First-principles data

Calculations on Si substituting for As (next to 6 Ti) in hexagonal NbTiCAs (P-6m2) (1-in-8 replacement) with DFT (PBEsol) yield a substitutional energy of 0.99 eV. Calculations on V substituting for Hf in a sheet of Hf3S4Se2 (1 in 12) with PET-OMat-S (machine-learned potential) yield a substitutional energy of 2.63 eV. With r2SCAN meta-GGA, we obtain for Sb substituting for Co in γ′-Co3Ti (1-in-24 replacement) (remark: doubtful: the cells may differ in a second way, such as a distortion that only some of them made, so their differences needn't come from the stated change) a substitutional energy of 0.41 eV. Calculations on Pd substituting for Sb in rhombohedral Sb2Se2Te (R-3m) (1-in-14 replacement) with rVV10 (remark: doubtful) yield a substitutional energy of 0.39 eV. With r²SCAN+rVV10, we obtain for Zn substituting for Li in tetragonal CrLi2F6 (P42/mnm) (1-in-8 replacement) a substitutional energy of 0.42 eV. Calculations on O substituting for C (next to 6 V) in VTaCSi (P-3m1) (1 in 8) with r2SCAN meta-GGA yield a substitutional energy of -1.74 eV. With r²SCAN+rVV10, we obtain for Bi substituting for Mo (site 2 of 3) in trigonal Mo3S5Se (P3m1) (1-in-12 replacement) a substitutional energy of 6.46 eV. With MACE-MPA-0 (machine-learned potential), we obtain for V substituting for Nb (next to 12 Co, 1 Nb and 3 W) in TaNb2WCo8 (P3m1) (1 in 6) a substitutional energy of 0.42 eV. Calculations on Ga substituting for Si in orthorhombic Al3FeSi2 (Pbcn) (1-in-8 replacement) with HSE06 hybrid DFT yield a substitutional energy of 0.21 eV. Calculations on H substituting for O (site 2 of 3) in trigonal Mo2Ag6O7F3Cl (P3m1) (1-in-14 replacement) with HSE06 hybrid DFT (remark: doubtful: it includes the strain energy of another functional's geometry) yield a substitutional energy of 2.97 eV. Calculations on Pb substituting for Hg in monoclinic HgCd2Te3 (Cc) (1-in-6 replacement) with TM (remark: doubtful: it includes the strain energy of another functional's geometry) yield a substitutional energy of 0.23 eV. With HSE06 hybrid DFT, we obtain for H substituting for O in rhombohedral BiLa3O (R-3m) (1-in-9 replacement) a substitutional energy of 4.75 eV. Calculations on Bi substituting for Ti in Ti2GaC MAX phase (P63/mmc) (1 in 16) with r²SCAN+SOC (remark: doubtful: it includes the strain energy of another functional's geometry) yield a substitutional energy of 5.71 eV. With MACE-MPA-0 (machine-learned potential), we obtain for Rh substituting for Zn in zinc metagermanate ilmenite (1-in-8 replacement) a substitutional energy of 2.79 eV. With HSE06 hybrid DFT, we obtain for S substituting for P (site 1 of 3) in monoclinic W2P3 (C2/m) (1-in-18 replacement) a substitutional energy of -0.24 eV. Calculations on Na substituting for Zr in tetragonal Pt2IrZr (P4/mmm) (1-in-8 replacement) with SevenNet-0 (machine-learned potential) yield a substitutional energy of 3.16 eV. With MACE-MPA-0 (machine-learned potential), we obtain for Cd substituting for Al in cubic Al2Rh6B (Fm-3m) (1-in-8 replacement) a substitutional energy of 1.80 eV. With PBEsol+D3, we obtain for F substituting for O (1-fold site) in tetragonal BaH5O3Br (P4/nmm) (1-in-12 replacement) (remark: doubtful: it includes the strain energy of another functional's geometry) a substitutional energy of 2.13 eV. With mBEEF, we obtain for In substituting for Al (next to 8 Al and 4 Nb) in tetragonal Al5NbTi2 (I4/mmm) (1-in-25 replacement) (remark: doubtful: it includes the strain energy of another functional's geometry) a substitutional energy of 0.79 eV. With r²SCAN+SOC, we obtain for Pb substituting for Nb in anti-NiAs-type niobium mononitride (1-in-18 replacement) (remark: doubtful: it includes the strain energy of another functional's geometry) a substitutional energy of 6.75 eV. Calculations on P substituting for C (next to 4 Ge) in monoclinic Ge6Si5C3 (Cm) (1-in-6 replacement) with r2SCAN meta-GGA yield a substitutional energy of -1.24 eV. Calculations on Al substituting for Zn (12-fold site) in cubic Zn3Zr3N (Fd-3m) (1-in-12 replacement) with rVV10 (remark: doubtful: it includes the strain energy of another functional's geometry) yield a substitutional energy of -0.43 eV. With r²SCAN+rVV10, we obtain for Zn substituting for Co in orthorhombic CoNbTa (Fmmm) (1-in-12 replacement) a substitutional energy of 0.78 eV. With optB88-vdW, we obtain for Sn substituting for In in monoclinic ordered In0.4Al0.6P (C2) (1-in-6 replacement) (remark: doubtful: it includes the strain energy of another functional's geometry) a substitutional energy of 1.32 eV. With r²SCAN-L, we obtain for Te substituting for I in rhombohedral Mo3S3I (R-3) (1-in-4 replacement) (remark: doubtful: it includes the strain energy of another functional's geometry) a substitutional energy of 0.69 eV. Calculations on As substituting for Se (site 1 of 4) in rhombohedral Ga2Zn3Se6 (R3) (1-in-18 replacement) with MACE-MPA-0 (machine-learned potential) yield a substitutional energy of 1.52 eV. Calculations on Pb substituting for Ga in LaRhGa (P4/nmm) (1 in 8) with r2SCAN meta-GGA yield a substitutional energy of 0.64 eV. Calculations on Ag substituting for Pt (next to 2 Al, 4 Pt, 4 Sc and 1 Si) in orthorhombic AlPt4Sc2Si (Amm2) (1-in-24 replacement) with DFT (PBEsol) yield a substitutional energy of 1.49 eV. With SOGGA11, we obtain for Zn substituting for Cu (5-fold site) in tetragonal Sn4InCu3Sr2 (P-4m2) (1-in-12 replacement) (remark: doubtful: it includes the strain energy of another functional's geometry) a substitutional energy of 0.00 eV. With r2SCAN meta-GGA, we obtain for Sb substituting for Pb (site 4 of 5) in Pb5SnSSe5 (P1) (1 in 15) (remark: doubtful) a substitutional energy of 1.50 eV. Calculations on Ni substituting for Pd (site 3 of 3) in orthorhombic CuAu2Pd5 (Pbam) (1-in-20 replacement) with r2SCAN meta-GGA yield a substitutional energy of 0.27 eV. Calculations on Cd substituting for Al (5-fold site) in orthorhombic Al3MgBa2Ge4 (C222) (1-in-9 replacement) with DFT (PBEsol) yield a substitutional energy of 0.08 eV.